compound	system	theory	remark	result
Si0.5Ge0.5(100) terminated with OH on the Si and H on the Ge of every mixed Si–Ge dimer, in an alternating arrangement along the row	recoil ejection of Si(OH) from the surface, kick along the outward normal to the group Si(OH) as a whole, which has 2 Si-Ge and 1 Si-Si bonds to the surface and whose Si lies 2.13 Å below the highest atom, 1.22 nm² cell at 0 K	RPBE on r²SCAN geometries	not checked against measurements	unrelaxed removal energy of neutral Si(OH) (all atoms fixed) 5.09 eV
hydroxylated monoclinic HfO2(001), with 7.6 bridging OH per nm², then modified (added HF: 0.9 per nm²)	recoil ejection of HfF from the surface, kick along the outward normal to the group HfF as a whole, which has 6 Hf-O bonds to the surface and whose Hf lies 1.90 Å below the highest atom, 1.06 nm² cell at 0 K	PBEsol on r²SCAN geometries	not checked against measurements	unrelaxed removal energy of neutral HfF (all atoms fixed) 20.34 eV